Simulation summary

crystal	space group	system	theory	remark	defect formation enthalpy ΔH_f [eV]
hexagonal close-packed lithium	-	neutral hydrogen interstitial (H_i), 48-atom simulation cell, with respect to the elemental phases	optB88-vdW	doubtful: it includes the strain energy of another functional's geometry	-0.72
trigonal molybdenum rhenium tin sulfide MoReSn2S8	P3m1	neutral sulfur on the tin site (S_Sn) (site 2 of 2), 36-atom simulation cell, with respect to the elemental phases	PET-OMAD-S (machine-learned potential)	doubtful: it includes the strain energy of another functional's geometry	1.75
triclinic Cd3ZnS2Se2	P1	neutral vacant zinc site (Va_Zn), 32-atom simulation cell, with respect to the elemental phases	r2SCAN	doubtful: it includes the strain energy of another functional's geometry	4.09
trigonal In3GaSe2S2	P3m1	neutral vacant indium site (Va_In) (site 2 of 3), +1.5% biaxial (0001) strain, 32-atom supercell, elemental reference states	vdW-DF-cx	doubtful: it includes the strain energy of another functional's geometry	2.47
rhombohedral zirconium niobium carbide ZrNbC2	R-3m	neutral vacant carbon site (Va_C), 28-atom simulation cell, with respect to the elemental phases	r2SCAN	-	0.77
triclinic Ge11Si	P1	neutral lithium interstitial (Li_i), Si-rich case, periodic cell with 36 atoms	PET-OMAD-S (machine-learned potential)	-	-0.19
hexagonal tantalum tungsten molybdenum nitride Ta2WMoN4	P-6m2	neutral tantalum on the tungsten site (Ta_W), 32-atom simulation cell, with respect to the elemental phases	PBE	-	-1.99
MnP	Pnma	neutral P-on-Mn antisite, 32-atom cell, P-rich	PET-OMat-S (machine-learned potential)	-	1.75
trigonal WMoS2Se2	P3m1	neutral vacant tungsten site (Va_W), 24-atom simulation cell, with respect to the elemental phases	PET-OMat-S+D3(BJ) (machine-learned potential)	-	4.96
trigonal WMo3S3Se5	P3m1	neutral vacant sulfur site (Va_S) (site 3 of 3), 36-atom simulation cell, with respect to the elemental phases	PBE+D3(BJ)	-	3.47
cubic intermetallic BaHg	Pm-3m	neutral vacant barium site (Va_Ba), Hg-rich case, periodic cell with 32 atoms	PBE	-	0.59
rhombohedral chromium silicon telluride	R-3	neutral chromium self-interstitial (Cr_i), 30-atom simulation cell, with respect to the elemental phases	r2SCAN+rVV10	doubtful: it includes the strain energy of another functional's geometry	0.52
MgZnSe2	R-3m	neutral H interstitial, 28-atom cell, from the pure elements	PBEsol	doubtful: it includes the strain energy of another functional's geometry	0.96
rhombohedral GeSb2S2Te2	R3m	neutral vacant antimony site (Va_Sb) (site 1 of 2), 28-atom simulation cell, with respect to the elemental phases	rev-vdW-DF2	-	0.79
ScInN2	R-3m	neutral Sc vacancy, 28-atom cell, from the pure elements	PBEsol	-	8.97
monoclinic In2Ga2As3Sb	Pm	neutral arsenic on the gallium site (As_Ga) (next to 4 As), 32-atom simulation cell, with respect to the elemental phases	WC	doubtful: it includes the strain energy of another functional's geometry	1.70
GeAsSe	-	neutral vacant germanium site (Va_Ge) (site 2 of 2) in a sheet, 24-atom simulation cell, with respect to the elemental phases	rSCAN	doubtful: it includes the strain energy of another functional's geometry	2.63
WMo3N4	P-6m2	neutral Mo vacancy (site 1 of 2), 32-atom cell, from the pure elements	rev-vdW-DF2	doubtful: it includes the strain energy of another functional's geometry	1.28
tetragonal In3GaAs2Sb2	P-4m2	neutral vacant indium site (Va_In) (next to 4 As), 32-atom simulation cell, with respect to the elemental phases	MACE-MPA-0 (machine-learned potential)	-	2.00
Ga3AlAs4	P1	neutral Al vacancy, under +1% of biaxial strain in the (001) plane ({311} on the underlying cubic axes), 32-atom cell, from the pure elements	PBEsol	-	3.70
monoclinic Ta3GeSi5	C2	neutral silicon on the tantalum site (Si_Ta) (10-fold site), 27-atom simulation cell, with respect to the elemental phases	r2SCAN+rVV10	doubtful: it includes the strain energy of another functional's geometry	4.52
orthorhombic Ge3SiO8	Cmmm	neutral oxygen self-interstitial (O_i), 24-atom simulation cell, with respect to the elemental phases	PBEsol	doubtful: it includes the strain energy of another functional's geometry	3.25
hexagonal WMoSe2Te2	P-6m2	neutral vacant tellurium site (Va_Te), 24-atom simulation cell, with respect to the elemental phases	PBE	doubtful: it includes the strain energy of another functional's geometry	1.98
triclinic gallium aluminum sulfide GaAlS3	P-1	neutral lithium interstitial (Li_i), 30-atom simulation cell, with respect to the elemental phases	r2SCAN	doubtful: it includes the strain energy of another functional's geometry	-0.59
trigonal W2SSeTe2	P3m1	neutral hydrogen interstitial (H_i), 24-atom simulation cell, with respect to the elemental phases	rev-vdW-DF2	-	1.25
C-type yttrium oxide	-	neutral vacant yttrium site (Va_Y) (site 1 of 2), Y-rich case, periodic cell with 40 atoms	PBEsol	-	14.19
monoclinic MoSTe	Cm	neutral vacant sulfur site (Va_S) (site 2 of 3), 27-atom simulation cell, with respect to the elemental phases	r2SCAN+rVV10	-	3.26
monoclinic palladium chromium oxide PdCrO2	C2/m	neutral boron interstitial (B_i), 32-atom simulation cell, with respect to the elemental phases	LDA	-	1.11
orthorhombic magnesium zinc oxide MgZn3O4	Amm2	neutral magnesium on the zinc site (Mg_Zn) (site 1 of 2), 32-atom simulation cell, with respect to the elemental phases	LDA	doubtful: it includes the strain energy of another functional's geometry	-2.14
hexagonal TaMoS2Se2	P-6m2	neutral vacant sulfur site (Va_S), 24-atom simulation cell, with respect to the elemental phases	PBE+D3(BJ)	-	3.23
cubic gallium arsenide	-	neutral gallium on the arsenic site (Ga_As), Ga-rich case, periodic cell with 32 atoms	MACE-MPA-0+D3(BJ) (machine-learned potential)	-	0.72
rhombohedral hafnium zirconium carbide HfZrC2	R-3m	neutral zirconium on the hafnium site (Zr_Hf), 28-atom simulation cell, with respect to the elemental phases	PBE	-	0.15